Q: What does LAK on r2SCAN geometries give for the 24 Zn atoms in a-InGaZnO<sub>4</sub> (low density, 4.75 g/cc) (defect-free, quenched sample 3) (remark: such values missed their lab check; a learned potential made the glass)?
A: The mean absolute ⁶⁷Zn quadrupolar coupling constant C_Q over all sites is 25.7 MHz and the average absolute nuclear quadrupole coupling constant (C_Q) of ⁶⁷Zn for the 22 sites with 4-fold oxygen coordination is 25.3 MHz.

Q: What does HSE06 on r2SCAN geometries give for the 18 Zn atoms in amorphous In-Ga-Zn oxide (In:Ga:Zn = 1:2:1) (defect-free, quenched sample 3) (remark: such values missed their lab check; a learned potential made the glass)?
A: The mean absolute ⁶⁷Zn quadrupolar coupling constant C_Q over all sites is 23.1 MHz, the average absolute nuclear quadrupole coupling constant (C_Q) of ⁶⁷Zn for the 11 sites with 4-fold oxygen coordination is 22.7 MHz and the average absolute nuclear quadrupole coupling constant (C_Q) of ⁶⁷Zn for the 6 sites with 5-fold oxygen coordination is 19.2 MHz.